With SevenNet-l3i5 (machine-learned potential), we obtain for Ti4Nb4Ir (I4/mmm) a c44 of 20.70 GPa, a Voigt-Reuss-Hill Poisson ratio ν_VRH of 0.449, a longitudinal wave velocity of the polycrystalline aggregate of 4.816 km s⁻¹, a shear sound speed (polycrystalline) of 1.460 km s⁻¹ and an elastic Debye temperature θD of 192.5 K.
With SevenNet-0+D3(BJ) (machine-learned potential), we obtain for Mg2PbF6 (P-31m, #162) a c44 of 34.31 GPa, a Voigt-Reuss-Hill Poisson ratio ν_VRH of 0.295, a longitudinal wave velocity of the polycrystalline aggregate of 4.400 km s⁻¹, a shear sound speed (polycrystalline) of 2.373 km s⁻¹ and an elastic Debye temperature θD of 326.3 K.
Calculations on CaIr2In7 (I4/mmm) with MACE-MPA-0 (machine-learned potential) yield a c44 of 28.45 GPa, a Voigt-Reuss-Hill Poisson ratio ν_VRH of 0.299, a longitudinal wave velocity of the polycrystalline aggregate of 3.266 km s⁻¹, a shear sound speed (polycrystalline) of 1.750 km s⁻¹ and an elastic Debye temperature θD of 202.9 K.
With PBEsol, we obtain for SrMoF6 (Fm-3m, #225) a c44 of 5.39 GPa, a maximum site-projected spin moment of 1.234 μ_B and a Voigt-Reuss-Hill Poisson ratio ν_VRH of 0.342.
Calculations on Rb2KNb3O9 (P3m1, #156) with r2SCAN yield a c44 of 26.51 GPa, a Voigt-Reuss-Hill Poisson ratio ν_VRH of 0.364, a longitudinal wave velocity of the polycrystalline aggregate of 5.320 km s⁻¹, a shear sound speed (polycrystalline) of 2.462 km s⁻¹ and an elastic Debye temperature θD of 347.0 K.
Calculations on TaRh2Zn (I4/mmm, #139) with PET-MAD-S 1.6 (machine-learned potential) yield a c44 of 135.1 GPa, a Voigt-Reuss-Hill Poisson ratio ν_VRH of 0.278, a longitudinal wave velocity of the polycrystalline aggregate of 5.610 km s⁻¹, a shear sound speed (polycrystalline) of 3.111 km s⁻¹ and an elastic Debye temperature θD of 421.3 K.
With PET-OMat-S (machine-learned potential), we obtain for Sc3FeIn3Ge2 (P-62m, #189) a c44 of 57.41 GPa, a Voigt-Reuss-Hill Poisson ratio ν_VRH of 0.277, a longitudinal wave velocity of the polycrystalline aggregate of 4.603 km s⁻¹, a shear sound speed (polycrystalline) of 2.557 km s⁻¹ and an elastic Debye temperature θD of 313.7 K.
With PET-OMAD-S (machine-learned potential), we obtain for BaZnBiSb (I4/mmm, #139) a c44 of 19.80 GPa, a Voigt-Reuss-Hill Poisson ratio ν_VRH of 0.256, a longitudinal wave velocity of the polycrystalline aggregate of 2.920 km s⁻¹, a shear sound speed (polycrystalline) of 1.672 km s⁻¹ and an elastic Debye temperature θD of 177.9 K.
Calculations on Ta8Pd (I4/mmm, #139) with PET-OMat-S (machine-learned potential) yield a c44 of 62.66 GPa, a Voigt-Reuss-Hill Poisson ratio ν_VRH of 0.373, a longitudinal wave velocity of the polycrystalline aggregate of 4.053 km s⁻¹, a shear sound speed (polycrystalline) of 1.823 km s⁻¹ and an elastic Debye temperature θD of 234.0 K.
Calculations on Ir4Ni (I4/m, #87) with PET-OMat-S (machine-learned potential) yield a c44 of 192.6 GPa, a Voigt-Reuss-Hill Poisson ratio ν_VRH of 0.273, a longitudinal wave velocity of the polycrystalline aggregate of 5.114 km s⁻¹, a shear sound speed (polycrystalline) of 2.859 km s⁻¹ and an elastic Debye temperature θD of 394.5 K.
Calculations on Y3Zn2Ga (P4/mmm, #123) with PET-OMAD-S (machine-learned potential) yield a c44 of 47.71 GPa, a Voigt-Reuss-Hill Poisson ratio ν_VRH of 0.276, a longitudinal wave velocity of the polycrystalline aggregate of 4.211 km s⁻¹, a shear sound speed (polycrystalline) of 2.341 km s⁻¹ and an elastic Debye temperature θD of 277.7 K.
Calculations on Zr4InGe (P4/mcc, #124) with MACE-MPA-0 (machine-learned potential) yield a c44 of 61.04 GPa and a Voigt-Reuss-Hill Poisson ratio ν_VRH of 0.294.